With r2SCAN, we obtain for the (111) surface of pyrochlore terbium stannate an E_surf of 1.39 J/m^2.

Calculations on the (112) surface of Mg3Ag3Au2 in No. 47 with r2SCAN yield an E_surf of 0.92 J/m^2.

Calculations on the (010) surface of Na4CoO3 in No. 9 with r2SCAN+rVV10 (remark: perhaps lowered by a distortion) yield an E_surf of 0.79 J/m^2.

With r2SCAN+rVV10, we obtain for the (111) surface of Cu2HgSiTe3S in No. 8 an E_surf of 0.48 J/m^2.

Calculations on the (111) surface of Bi24RuSb7S48 in P1 with r2SCAN+rVV10 yield an E_surf of 0.30 J/m^2.

With PBEsol, we obtain for the (101) surface of Th2Tl in No. 140 an E_surf of 1.19 J/m^2.

With r2SCAN, we obtain for the (10-13) surface of Fe2Co3Al in P-3m1 an E_surf of 2.76 J/m^2.

With r2SCAN, we obtain for the (113) surface of NbW2MoB4 in Amm2 an E_surf of 3.16 J/m^2.

With PBEsol, we obtain for the (010) surface of LaAu2 in No. 74 an E_surf of 1.08 J/m^2.

Calculations on the (0001) surface of Sc6WO12 in R-3 with r2SCAN yield an E_surf of 0.89 J/m^2.

Calculations on the (310) surface of cubic trivanadium silicide with r2SCAN yield an E_surf of 2.60 J/m^2.

With r2SCAN, we obtain for the (111) surface of Rh2SnAs in No. 31 an E_surf of 1.41 J/m^2.

Calculations on the (110) surface of L12 FePd3 with r2SCAN yield an E_surf of 1.86 J/m^2.

With PBEsol, we obtain for the (01-11) surface of VCrGeC in No. 164 (no spin) an E_surf of 2.06 J/m^2.

Calculations on the (211) surface of β-Mn-type Mo3Re2C with r2SCAN yield an E_surf of 2.96 J/m^2.

Calculations on the (20-21) surface of MgZn2As2 in No. 164 with r2SCAN+rVV10 yield an E_surf of 0.71 J/m^2.